First-principles data

When the (100) face of CaRhGeSi2 (I4mm) (4.2 Å slab) is calculated with GGA-PBEsol (remark: doubtful), the DOS near EF (about ±0.2 eV) is 0.560 states/eV per atom. We ran optB88-vdW on the (010) face of La2IrPd (Amm2) (5.9 Å slab) and found that its DOS near EF (about ±0.2 eV) is 0.632 states/eV per atom. We ran r²SCAN on the (110) face of MoFe2Pt3 (P4/mmm) (7.6 Å slab) and found that its DOS near EF (about ±0.2 eV) is 0.787 states/eV per atom, its spin polarization near the Fermi level is -39.04 % and its maximum local spin moment is 3.408 μB. When the (100) surface of Mg2LaZn4 (I4/mmm) (10.4 Å film) is calculated with GGA-PBEsol (remark: doubtful), the DOS near EF (about ±0.2 eV) is 0.507 states/eV per atom.